First-principles data

With HLE17, we obtain for Ti₂CaSrF₁₀ (#5) a largest single-site spin moment (m_max) of 0.952 μB.
Calculations on hexagonal gadolinium sesquioxide (#164) (+2.25% [1-100]/[0001] shear strain) with HSE yield a largest single-site spin moment (m_max) of 6.921 μB, an E(ε) − E(0) of 1.774 meV atom⁻¹ and a shearing stress of 1.781 GPa.
With r2SCAN-L, we obtain for copper(II) metasilicate (#51) (under biaxial strain of +0.5% in the (001) plane) (remark: not the ground state) a largest single-site spin moment (m_max) of 0.668 μB.
With r2SCAN+rVV10, we obtain for nickel cyanamide (#166) (under biaxial strain of -1.5% in the (0001) plane) a largest single-site spin moment (m_max) of 1.495 μB, an E(ε) − E(0) of 2.936 meV atom⁻¹ and a direction-averaged in-plane stress σ_ip (positive for tension) of -3.302 GPa.